Compound  Space group  Case  Theory  Median phonon MFP for thermal transport [nm]  Median group velocity of heat-carrying phonons [km s⁻¹]  Median lifetime of heat-carrying phonons [ps]
rhombohedral Cr₃GaMg₂S₈  R3̄m  temp. 300 K  r²SCAN  130  3.4  33
Mg4Sb2O9  P-3c1  at 600 K  r²SCAN  29  4.1  6.5
rhombohedral ZnGeAsP  R3m  temp. 300 K  r²SCAN  160  2.5  64
monoclinic vanadyl selenite  P2₁/c  temp. 600 K  r²SCAN+U  5.5  3.2  2.0